First-principles data

When Al2In in P-3m1, No. 164 (-2% (0001) biaxial strain) is calculated with WC, the density of states within about 0.2 eV of the Fermi level is 0.412 states/eV per atom, the mean Fermi velocity is 12.80 10⁵ m/s and the mean in-plane stress, positive in tension is -2.881 GPa.